Calculated properties

DFT-r2SCAN predicts that CuInS4Sn [Imma, orthorhombic] has a r2SCAN-BTE phonon thermal conductivity at room temperature, maximised over all directions of 4.26 W/(m·K).
r2SCAN, from the optical spectrum gives Hf5CrSb2 [I4/mcm] a plasma frequency ω_p of the free electrons of 2.26 eV.